Computed values

| crystal | space group | case | theory | N(E) within ~0.2 eV of E_F [states/eV per atom] | strain energy [meV per atom] | direction-averaged in-plane stress σ_ip (positive for tension) [GPa] |
|---|---|---|---|---|---|---|
| Mo3W2Ta3 | Pmmm | +1% (001) biaxial strain | DFT (r2SCAN) | 0.498 | 4.825 | 4.738 |